When BaB5O7F3 [Cmc2_1] is calculated with r²SCAN, the m_e* is 0.65 m_0.
When CsGeNbS5 [P-1] is calculated with r2SCAN+rVV10, the m_e* is 0.63 m_0.
When C12H14N2O5 [P-1] is calculated with r2SCAN+rVV10, the m_e* is 11.00 m_0.
We ran r²SCAN on AgCrTiS4 [I2_12_12_1] and found that its m_e* is 0.55 m_0.